Simulation summary

* isolated Bi adatom on Re(0001): r2SCAN+rVV10 nearest-neighbor Re distance at the lowest-energy site 2.81 Å, adsorption height at the most stable site, measured from the clean surface's topmost atom 2.38 Å, q_Bader at the most stable adsorption site 0.12 e, adatom local spin magnetic moment, magnitude, by Hirshfeld analysis at the energetically most favourable site 0.00 μB, E_hcp − E_fcc 0.121 eV